Compound, Space group, Case, Functional, Calculated lowest direct bandgap [eV]
CaSnF6, Fm-3m, on the lattice of CaPbF6, HSE06@PBE, 7.709
ordered Si0.5Ge0.5, Pmma, -, r2SCAN, 0.796